formula & case & functional & Li–S nearest-neighbour bond length for charge +1 [angstrom] \\
\hline
zinc-blende ZnS & Liᵢ defect & DD-RSH-CAM & 2.30 \\